[LDA] Pb(PF6)F (space group P-1): net magnetization = 0.00 μB per atom
[r²SCAN] Mn2SbN3 (space group Cmc21): D_calc = 5.57 g cm⁻³, energy relative to the most stable decomposition products = 291 meV atom⁻¹, atomization energy per atom = 4.00 eV atom⁻¹
[r2SCAN+U] CoO (cobalt(II) oxide) (space group P6_3mc): D_calc = 5.23 g cm⁻³, energy relative to the most stable decomposition products = -85 meV atom⁻¹; vs expt.: CoO (rock salt, Fm-3m): density 6.44 g/cm³ (303 K, X-ray density)
[r²SCAN] CaEuAuN (space group Cmcm): D_calc = 8.22 g cm⁻³, energy relative to the most stable decomposition products = -15 meV atom⁻¹, atomization energy per atom = 4.11 eV atom⁻¹, DOS at EF = 0.58 per eV per atom
[PBEsol+U, of the electrons alone, at long wavelengths] Mn2F5 (space group C2/m): refractive index (RI) = 1.963, birefringence magnitude = 0.918
[HSE06] Zr2ScLiO6 (space group Pmn2_1): calculated smallest direct band-gap energy Eg,dir = 5.79 eV
[GGA-PBE] TlCdAc (space group P6_3mc): net magnetization = 0.00 μB per atom
[GGA-PBE] AgF4 (space group Cmc2_1): formation energy per atom = -0.78 eV atom⁻¹
[r2SCAN+U+rVV10] Fe2LiBr6 (space group Pnnm): D_calc = 4.52 g cm⁻³, energy relative to the most stable decomposition products = 48 meV atom⁻¹
[an optimally tuned hybrid] olivine-type calcium thiosilicate: calculated band gap Eg = 5.35 eV
[r²SCAN] GaRh3Gd2 (space group R-3m): D_calc = 10.71 g cm⁻³, energy relative to the most stable decomposition products = -56 meV atom⁻¹, atomization energy per atom = 5.41 eV atom⁻¹, DOS at EF = 0.43 per eV per atom
[r²SCAN] In3Mg (space group Pm-3m): volume per atom = 24.3 Å^3/atom
[r²SCAN] Ni2WTiB2 (space group Pmn2_1): shear modulus G = 183 GPa, modulus of elasticity = 453 GPa
[r2SCAN+rVV10] Bi4AgMn4Na3 (space group I4mm): volume per atom = 25.1 Å^3/atom
[r2SCAN+rVV10] FeAgCl5 (space group P2_1/m) (remark: the magnetic order is undecided): maximum local magnetic moment = 3.71 μB, net magnetization = 0.24 T, magnetic energy difference ΔE = E_other − EFM (lowest-energy other order) = 1 meV per magnetic atom
[GGA-PBE] NiVB (space group Pnma): D_calc = 6.94 g cm⁻³, energy relative to the most stable decomposition products = 47 meV atom⁻¹, atomization energy per atom = 6.01 eV atom⁻¹, DOS at EF = 0.24 per eV per atom
[r²SCAN] BeCaGe (space group P6_3/mmc): net magnetization = 0.00 μB per atom
[r²SCAN] Ba2NiTcO6 (space group P63mc): formation energy per atom = -2.22 eV atom⁻¹
[GGA-PBE] SnGeSe2 (space group R-3m): calculated band gap Eg = 0.00 eV
[GGA-PBE] MnSiB (space group Cmcm): shear modulus G = 128 GPa, modulus of elasticity = 317 GPa
[r2SCAN+rVV10] PaRbCsF7 (space group P2/c): net magnetization = 0.00 μB per atom
[r²SCAN] AlIrSi (space group C2/m): formation energy per atom = -0.70 eV atom⁻¹
[r²SCAN] NiKCs2O3 (space group P2_1/m): maximum local magnetic moment = 1.66 μB, net magnetization = 0.00 T, magnetic energy difference ΔE = E_other − EFM (lowest-energy other order) = -2 meV per magnetic atom
[HSE06] TlCsF4 (space group P2_1/c): calculated smallest direct band-gap energy Eg,dir = 4.88 eV
[r2SCAN+rVV10] SnAsPS (space group Pmn21): D_calc = 4.62 g cm⁻³
[GGA-PBE] Ir2Os3Hf4Sb4 (space group P-42m), treated as non-magnetic: volume per atom = 20.0 Å^3/atom
[HSEsol] InNaCs2P2 (space group Ibam): volume per atom = 30.3 Å^3/atom
[r²SCAN] BiIn5AuAg2 (space group P3m1): net magnetization = 0.00 μB per atom
[r2SCAN+rVV10] Cs2S (space group P42/mnm): net magnetization = 0.00 μB per atom
[r2SCAN+rVV10] TaNBr (space group Pmmn): volume per atom = 19.1 Å^3/atom
[r²SCAN] Pt5Sc2Pa2Lu (space group Cmcm): D_calc = 13.73 g cm⁻³, energy relative to the most stable decomposition products = 31 meV atom⁻¹, atomization energy per atom = 6.55 eV atom⁻¹, DOS at EF = 0.85 per eV per atom
[r²SCAN] FeMgGe2 (space group Cmcm): formation energy per atom = 0.00 eV atom⁻¹